Simulation summary

MoNbS4, two-dimensional (2D) nanosheet / RPBE / near-Fermi-level density of states (DOS, window half-width ≈ 0.2 eV) 0.488 states/eV per atom